formula & method & remark & log10 of the desorption rate constant in s⁻¹ (200 °C) & log10 of the desorption rate constant in s⁻¹ (300 °C) & log10 of the desorption rate constant in s⁻¹ (400 °C) \\
\hline
Mo(110) with adsorbed ZnI$_2$ & detailed balance with unit sticking on rev-vdW-DF2 & this method missed its lab check on binding energies; a bond is so stretched that an adsorbate may be little more than its pieces; some starts fell apart, so it may be short-lived & -23.2 & -16.4 & -11.6 \\
Ru(10$\bar{1}$1) with adsorbed CH$_3$CHNCH$_3$ & detailed balance with unit sticking on rev-vdW-DF2 & this method missed its lab check on binding energies & -5.7 & -1.5 & 1.5 \\
Rh(111) with adsorbed AlF$_3$ & detailed balance with unit sticking on r2SCAN+rVV10//rev-vdW-DF2 & the same calculation in rev-vdW-DF2 missed its lab check on binding energies; the slab's lower magnetic state isn't used & -1.4 & 1.6 & 3.7 \\
(CH$_3$)$_3$CNH$_2$* on tetragonal MoSi$_2$(110) (Mo/Si termination) & detailed balance with unit sticking on r2SCAN+rVV10//rev-vdW-DF2 & the same calculation in rev-vdW-DF2 missed its lab check on binding energies & 2.9 & 5.3 & 7.0 \\